Computed values

| formula | space group | theory | remark | energy of mixing from MoP2 and MoAs2 in the C2/m structure [meV/atom] |
|---|---|---|---|---|
| Mo2AsP3 | Cm | revPBE | doubtful: it includes the strain energy of another functional's geometry | 32.53 |